Computed values

BaPbMgF6 (Cmcm) by HSE06 hybrid DFT -> formation energy from the elements -3.4 eV/atom
MgNbCo2 (P4/mmm) by r2SCAN meta-GGA (remark: doubtful: it includes the strain energy of another functional's geometry) -> formation energy from the elements 0.0 eV/atom
LiI (Fm-3m) by r²SCAN+rVV10 -> formation energy from the elements -1.6 eV/atom [measured: formation enthalpy -270.41 kJ/mol (298.15 K)]
V3S2 (I4/mmm), sheet, layer count 1 by r²SCAN+rVV10 -> formation energy from the elements -0.8 eV/atom
ZrNbSb (Pnma) by DFT (PBEsol) -> formation energy from the elements -0.6 eV/atom
Ti3Ru2 (P4/mmm) by DFT (PBEsol) -> formation energy from the elements -0.6 eV/atom
Al5As3Sb2 (Imm2) by PET-MAD-S 1.6 (machine-learned potential) -> formation energy from the elements -0.4 eV/atom
Ba5Se4Te (Immm) by r2SCAN meta-GGA -> formation energy from the elements -2.3 eV/atom
Rb2PdBr3I (Amm2) by PET-MAD-S 1.6+D3(BJ) (machine-learned potential) -> formation energy from the elements -1.5 eV/atom
YTaN2O (Pmc2_1) by SevenNet-0 (machine-learned potential) -> formation energy from the elements -2.0 eV/atom
Ti3Co3Pt2Al2 (C2/m) by DFT (PBEsol) -> formation energy from the elements -0.7 eV/atom
HfZr2NbN4 (R3m) by HSE06 hybrid DFT (remark: doubtful: it includes the strain energy of another functional's geometry) -> formation energy from the elements -1.6 eV/atom
Pd3AgCu2 (P-3m1) by DFT-LDA (remark: doubtful: it includes the strain energy of another functional's geometry) -> formation energy from the elements 0.0 eV/atom
Rb2TeCl4I2 (I4/m) by DFT (PBEsol) -> formation energy from the elements -1.2 eV/atom
MgZr3Pt2PdAl2 (Amm2) by HSE06 hybrid DFT (remark: doubtful: it includes the strain energy of another functional's geometry) -> formation energy from the elements -1.0 eV/atom
Hf3Al2 (P4_2/mnm) by PET-MAD-S 1.6 (machine-learned potential) -> formation energy from the elements -0.4 eV/atom